Computed values

wurtzite aluminum phosphide; r2SCAN; calculated smallest direct gap: 2.908 eV; vs expt.: AlP (F-43m): smallest direct gap = 3.6 eV (298 K, at zone centre)
YScLi$_{2}$S$_{4}$ [C2/m, No. 12]; LDA; calculated smallest direct gap: 1.736 eV
Zn$_{2}$SeTe [P$\bar{4}$m2, No. 115]; PBEsol; calculated smallest direct gap: 0.911 eV; vs expt.: ZnSe0.5Te0.5 (alloy, F-43m): band gap = 2.12 eV
TlKBr$_{2}$ [P$\bar{3}$m1, No. 164]; GW (G0W0@LDA); calculated smallest direct gap: 4.944 eV
Zn$_{2}$CdMgS$_{4}$ [P3m1, No. 156], -3% [0001] uniaxial strain; PBE0@PBE; calculated smallest direct gap: 3.405 eV
anatase HfO2 [I41/amd], -1% biaxial strain in the (001) plane; PBE; calculated smallest direct gap: 4.792 eV; vs expt.: unstrained HfO2 (phase not stated): smallest direct gap = 5.9 eV
Mo$_{2}$TlScO$_{8}$ [P$\bar{3}$m1, No. 164], +1.2% [0001] uniaxial strain; LDA; calculated smallest direct gap: 3.541 eV
Sn3PbS2Se2, sheet, +1.5% biaxial strain in its plane; PBE0@PBE; calculated smallest direct gap: 2.404 eV
antifluorite magnesium germanide [Fm$\bar{3}$m, No. 225], pressurized to 1.5 GPa; HSE06@PBE; calculated smallest direct gap: 1.895 eV; vs expt.: Mg2Ge (Fm-3m) at ambient pressure: smallest direct gap = 1.64 eV
α-zinc phosphide, -1% equibiaxial strain in (100); PBE0@PBE; calculated smallest direct gap: 1.621 eV; vs expt.: unstrained Zn3P2 (tetragonal, P42/nmc): band gap = 1.5 eV (direct)
Ge$_{3}$Si [R$\bar{3}$m, No. 166], +1% equibiaxial strain in (0001); HSEsol (remark: doubtful: the step to a band edge, which was taken from another method's bands, may not hold here); calculated smallest direct gap: 0.690 eV
Ge$_{3}$Si$_{3}$N$_{8}$ [R$\bar{3}$m, No. 166]; HSE06@PBE; calculated smallest direct gap: 3.947 eV